{"formula": "Langmuir–Hinshelwood step cyclo[C(C(CH)(CH2))CH(O)CHC(C)CHCH](a) + O(a) → cyclo[C(C(C)(CH2))CH(O)CHC(C)CHCH](a) + OH(a) over Ru(0001)", "xc": "RPBE//rev-vdW-DF2", "transition-state energy relative to the separately adsorbed reactants [eV]": 1.61}